Computed values

According to r²SCAN+rVV10 shifted to the HSE06 gap, Cs₂GeI₂Br₂ [I4/mmm] has an ordinary index no at 589 nm (E ⊥ c) of 2.48 and a refractive index at 589 nm for light polarized along c of 2.28.

At the r²SCAN+U shifted to the HSE06 gap level, CaAg₂CrF₈ [P2/m] shows a refractive index at 589 nm for light polarized along b of 0.73, an index of refraction at 589 nm for light polarized 47° from the c-axis of 1.29 and a n (λ = 589 nm, E at 42° to a) of 1.59.

At the r²SCAN+U shifted to the HSE06 gap level, ZnVP₂O₇ [P1̄] shows an index of refraction at 589 nm for light polarized 34° from the c-axis of 1.71, a n (λ = 589 nm, E at 51° to a) of 1.73 and a real part of the refractive index at 589 nm with the electric field 28° off the b axis of 1.75.

According to r²SCAN+rVV10 shifted to the HSE06 gap, C8H6Br2CuN2 [C2/m] has a n (λ = 589 nm, E at 34° to a) of 1.94, a refractive index at 589 nm for light polarized along b of 2.14 and an index of refraction at 589 nm for light polarized 52° from the c-axis of 2.23.

At the r²SCAN shifted to the HSE06 gap level, Sr₂CuRuO₆ [C2/m] shows a refractive index at 589 nm for light polarized along b of 1.96, an index of refraction at 589 nm for light polarized 6° from the c-axis of 2.43 and a principal refractive index at 589 nm (axis close to the bc-plane normal) of 3.54.

At the r²SCAN shifted to the HSE06 gap level, Ti(TeO3)2 [P21/c] shows an index of refraction at 589 nm for light polarized 3° from the c-axis of 2.07, a refractive index at 589 nm for light polarized along b of 2.18 and a principal refractive index at 589 nm (axis close to the bc-plane normal) of 2.20.

At the r²SCAN+rVV10 shifted to the HSE06 gap level, Na₂Tl₂P₂S₆ [C2/m] shows an index of refraction for a-polarized light (589 nm) of 2.33, a refractive index at 589 nm for light polarized along b of 2.47 and a refractive index at 589 nm normal to the ab plane of 2.49.

According to r²SCAN shifted to the HSE06 gap, CeHgV₂O₈ [I4̄m2] has an ordinary index no at 589 nm (E ⊥ c) of 2.35 and a refractive index at 589 nm for light polarized along c of 2.49.

At the r²SCAN+rVV10 shifted to the HSE06 gap level, Nb3Se5Cl7 [P21/m] shows a principal refractive index at 589 nm (axis close to the bc-plane normal) of 2.51, an index of refraction at 589 nm for light polarized 7° from the c-axis of 2.75 and a refractive index at 589 nm for light polarized along b of 2.79.

At the r²SCAN shifted to the HSE06 gap level, Li6H4O [Cmcm] shows an index of refraction for a-polarized light (589 nm) of 1.84, a refractive index at 589 nm for light polarized along b of 1.86 and a refractive index at 589 nm for light polarized along c of 1.85.

According to r²SCAN shifted to the HSE06 gap, erbium pyrosilicate [C2/m] has an index of refraction at 589 nm for light polarized 3° from the c-axis of 1.69, a refractive index at 589 nm for light polarized along b of 1.73 and a principal refractive index at 589 nm (axis close to the bc-plane normal) of 1.74.

At the r²SCAN shifted to the HSE06 gap level, Ra₂CuO₃ [Immm] shows an index of refraction for a-polarized light (589 nm) of 1.99, a refractive index at 589 nm for light polarized along b of 3.37 and a refractive index at 589 nm for light polarized along c of 2.14.

According to r²SCAN+rVV10 shifted to the HSE06 gap, KPbYCl₆ [P3̄1c] has an ordinary index no at 589 nm (E ⊥ c) of 1.82 and a refractive index at 589 nm for light polarized along c of 1.76.

At the r²SCAN+rVV10 shifted to the HSE06 gap level, Ba2LaInTe5 [Cmc21] shows an index of refraction for a-polarized light (589 nm) of 3.20, a refractive index at 589 nm for light polarized along b of 2.94 and a refractive index at 589 nm for light polarized along c of 3.21.

At the r²SCAN+rVV10 shifted to the HSE06 gap level, C₁₃H₉CdN₅S₅ [P1̄] shows a n (λ = 589 nm, E at 33° to a) of 1.82, an index of refraction at 589 nm for light polarized 35° from the c-axis of 1.97 and a real part of the refractive index at 589 nm with the electric field 38° off the b axis of 2.08.

At the r²SCAN shifted to the HSE06 gap level, Eu(SeO₃)Br [Pnma] shows an index of refraction for a-polarized light (589 nm) of 2.47, a refractive index at 589 nm for light polarized along b of 2.16 and a refractive index at 589 nm for light polarized along c of 2.60.